Calculated properties

formula & system & functional & remark & segregation energy from the tenth atomic layer to the second atomic layer (negative if favourable) [eV] & segregation energy from the tenth atomic layer to the fourth atomic layer (negative if favourable) [eV] & segregation energy from the tenth atomic layer to the sixth atomic layer (negative if favourable) [eV] & segregation energy from the tenth atomic layer to the eighth atomic layer (negative if favourable) [eV] \\
\hline
H-covered InP(001)-2×2 & neutral Cd atom on In's site, one H on each dimer, 1.39 nm² cell & RPBE//r2SCAN+rVV10 & r2SCAN+rVV10 missed its lab check & -0.37 & -0.33 & -0.07 & -0.05 \\